DFT results

Q: What does DFT (r2SCAN) give for MgRuCuGa (space group F-43m, cubic)?
A: The nearest-neighbour bond length d(Mg–Cu) is 2.61 Å, the nearest-neighbour bond length d(Mg–Ru) is 2.61 Å and the nearest-neighbour bond length d(Ru–Ga) is 2.61 Å.

Q: What does DFT (r2SCAN) give for Ta2VPt (space group P4_2/mmc, tetragonal)?
A: The minimum V–V interatomic distance is 2.51 Å, the minimum Ta–Ta interatomic distance is 2.55 Å and the nearest-neighbour bond length d(Ta–Pt) is 2.82 Å.

Q: What does r2SCAN+U+rVV10 give for FeCrO2F2 (space group Pmm2, orthorhombic)?
A: The nearest-neighbour bond length d(Cr–F) is 1.95 Å, the nearest-neighbour bond length d(Fe–F) is 1.96 Å, the nearest-neighbour bond length d(Cr–O) is 1.97 Å and the nearest-neighbour bond length d(Fe–O) is 1.99 Å.

Task: estimate the r2SCAN+rVV10 result for Cs2La2HfS6 (space group C2/m).
Answer: nearest-neighbour bond length d(Hf–S) 2.57 Å, nearest-neighbour bond length d(La–S) 2.88 Å and nearest-neighbour bond length d(Cs–S) 3.46 Å

Task: estimate the DFT (r2SCAN) result for Cr2Rh3Ir3 (space group Pmmm).
Answer: nearest-neighbour bond length d(Cr–Ir) 2.68 Å, nearest-neighbour bond length d(Rh–Ir) 2.68 Å and minimum Rh–Rh interatomic distance 2.68 Å

Task: estimate the DFT (r2SCAN) result for AgAu3Ga2 (space group C2/c, monoclinic).
Answer: nearest-neighbour bond length d(Au–Ga) 2.57 Å and nearest-neighbour bond length d(Ag–Au) 2.89 Å

Task: estimate the DFT (r2SCAN) result for La3Mg4Ge4 (space group Immm, orthorhombic).
Answer: minimum Ge–Ge interatomic distance 2.48 Å, nearest-neighbour bond length d(Mg–Ge) 2.58 Å, nearest-neighbour bond length d(La–Mg) 3.33 Å and nearest-neighbour bond length d(La–Ge) 3.36 Å

Q: What does r2SCAN+rVV10 give for Cs3RbAu2As2 (space group Pm)?
A: The nearest-neighbour bond length d(Au–As) is 2.50 Å, the nearest-neighbour bond length d(Rb–Au) is 3.59 Å, the nearest-neighbour bond length d(Cs–As) is 3.61 Å, the nearest-neighbour bond length d(Cs–Au) is 3.67 Å and the nearest-neighbour bond length d(Cs–Rb) is 3.67 Å.

Q: What does r2SCAN+rVV10 give for RbKZn2Br6 (space group C2/c, monoclinic)?
A: The nearest-neighbour bond length d(Zn–Br) is 2.34 Å, the nearest-neighbour bond length d(K–Br) is 3.26 Å and the nearest-neighbour bond length d(Rb–Br) is 3.50 Å.

Q: What does r2SCAN+rVV10 give for Y2H2Br3Cl (space group P3m1)?
A: The nearest-neighbour bond length d(Y–H) is 2.19 Å, the nearest-neighbour bond length d(Y–Cl) is 2.79 Å, the nearest-neighbour bond length d(H–Br) is 2.90 Å and the nearest-neighbour bond length d(Y–Br) is 2.91 Å.

Task: estimate the r2SCAN+U result for Cu3CoF8 (space group P1, triclinic).
Answer: nearest-neighbour bond length d(Cu–F) 1.81 Å and nearest-neighbour bond length d(Co–F) 1.95 Å

Task: estimate the r2SCAN+rVV10 result for Cs2MoOS3 (space group Pnma, orthorhombic).
Answer: nearest-neighbour bond length d(Mo–O) 1.74 Å, nearest-neighbour bond length d(Mo–S) 2.20 Å, nearest-neighbour bond length d(Cs–O) 3.16 Å and nearest-neighbour bond length d(Cs–S) 3.49 Å

Q: What does DFT (r2SCAN) give for SrPuO5 (space group C2/c, monoclinic)?
A: The nearest-neighbour bond length d(Pu–O) is 1.83 Å and the nearest-neighbour bond length d(Sr–O) is 2.50 Å.

Q: What does r2SCAN+U give for ScPuO3 (space group Pnma)?
A: The nearest-neighbour bond length d(Sc–O) is 2.09 Å and the nearest-neighbour bond length d(Pu–O) is 2.33 Å.

Q: What does DFT (r2SCAN) give for Ba2Zn4GaAl3 (space group P-4m2)?
A: The nearest-neighbour bond length d(Zn–Al) is 2.63 Å, the nearest-neighbour bond length d(Zn–Ga) is 2.67 Å and the nearest-neighbour bond length d(Ba–Zn) is 3.45 Å.

Q: What does DFT (r2SCAN) give for CaRh3Sn2 (space group P6mm)?
A: The nearest-neighbour bond length d(Rh–Sn) is 2.64 Å and the nearest-neighbour bond length d(Ca–Rh) is 3.01 Å.